DFT results

DFT-r2SCAN predicts that Ru at the Σ13 (510)[001] symmetric tilt grain boundary in fcc Cu (substituting for Cu, 1.02 solute atoms per nm²) has a smallest distance between an ruthenium atom and any copper atom of 2.63 Å, a Bader charge q_B of the Ru impurity of -0.02 e and a solute-induced expansion normal to the boundary (relative to the clean boundary) of -0.01 Å.